DFT results

With r2SCAN, we obtain for a Ga atom (bonded to 5 O; 3.64 Å from the defect) at an O vacancy (charge 0; the missing O was bonded to 2 In, 1 Ga and 1 Zn; nearest metals Ga at 1.5 Å, Zn at 1.8 Å, In at 2.0 Å, In at 2.5 Å and Zn at 3.3 Å) in amorphous phase of InGaZnO4 (3 K/ps quench) (remark: not checked against measurements; a learned potential made the glass; with the core hole its sign may differ) a Ga 1s binding energy shift in the initial-state approximation, relative to the Ga mean in the pristine film of 0.36 eV and a Ga 1s binding energy shift in the initial-state approximation, relative to the same atom without the defect of 0.06 eV.